Simulation summary

Within r2SCAN, the (01-12) Cs3WMoN5 surface in R3c (remark: may be polar) is found to have a specific surface energy of 0.70 J/m².